Computed values

Q: What does hybrid DFT (HSE06) give for an interstitial O atom close to the interface between SiO<sub>2</sub> and 4H-SiC(1-100) (0.0 Å into the 4H-SiC from interface 2, bonded to 1 C + 1 Si at charge +1, bonded to 2 Si at charge -2) (remark: one site in one model; a metastable level; its rebonding leaves an atom further out short of a bond; its depth differs with its charge; this method missed its lab check)?
A: The transition level above valence band of 4H-SiC (0/-1) is 3.11 eV, the transition level below conduction band of 4H-SiC (0/-1) is 0.02 eV, the transition level above valence band of amorphous SiO2 (0/-1) is 5.61 eV and the transition level below conduction band of amorphous SiO2 (0/-1) is 1.86 eV.